Calculated properties

barium gold nitride (Ba2AuN) in R-3m, No. 166 / MACE-MPA-0+D3(BJ) (machine-learned potential) / G_Hill 17.72 GPa / E_VRH 46.45 GPa / C11 60.79 GPa / C12 28.18 GPa / C13 29.53 GPa / C33 72.94 GPa
cesium tin mercury telluride (Cs2SnHg2Te4) in P-1, No. 2, neutral v_Hg, 36-atom cell / M06-SX (remark: doubtful: a reported test of magnetic order or of stability may not show what is said of it) / calculated maximum bandgap in the neighbourhood of the Fermi energy 0.764 eV
MoPtPd intermetallic, (110) film, about 11 Å thick (on the ordered crystal's own axes) / LDA / density of states N(E) averaged over approximately EF ± 0.2 eV 0.882 states/eV per atom
Fe9AlGa2 intermetallic in P-3m1, No. 164 / r²SCAN+rVV10 / net magnetic moment μ 1.80 μB per atom
ZrHfCSb(11-20) slab in P-3m1, No. 164, 5.1 Å film / PBEsol / calculated energy band gap 0.00 eV
Cu2NiZnTe4 in I-42m, Ag substituting for Cu, 1 in 8 / r2SCAN / substitution energy 0.23 eV
ZnHgSSe(010) slab in Pm, No. 6, 18.1 Å film / PBEsol / EA 4.70 eV
LaRhGa intermetallic in P63/mmc, No. 194, (11-20)-oriented surface, 6.5 Å film / r2SCAN (remark: doubtful: the cell's symmetry or starting geometry may have kept it from a lower structure) / density of states N(E) averaged over approximately EF ± 0.2 eV 0.866 states/eV per atom
MgScGa6 intermetallic in P4/mmm, No. 123, Pb_Ga (site 1 of 2), 1 in 24 / HSE06 / density of states N(E) averaged over approximately EF ± 0.4 eV 0.349 states/eV per atom
Cr2Al intermetallic in P-3m1, No. 164, (10-10)-oriented surface, 3.5 Å film / HISS / density of states N(E) averaged over approximately EF ± 0.2 eV 0.496 states/eV per atom
hafnium zirconium titanium sulfide (HfZrTi2S8), Sn_Ti in a sheet, 1 in 6 / r2SCAN / lattice parameter a 3.582 angstrom / cell parameter along the b axis 12.38 angstrom / height difference Δz between the highest and lowest atoms 3.010 angstrom / average of the 6 shortest interatomic distances from the doping site 2.567 angstrom / areal strain based on area per atom 1.234 %
CdAl7In6Mg2Sr4 in P-42m, No. 111, far pair / HISS / density of states N(E) averaged over approximately EF ± 0.4 eV 0.222 states/eV per atom